First-principles data

Compound  Space group  System  Theory  Cell volume per atom [Å3/atom]
Ni7Pd2  P-62m  -  EAM (force field)  12.2
TaAuBr₆  R3̄, rhombohedral  at 8 GPa  DFT-PBEsol  23.1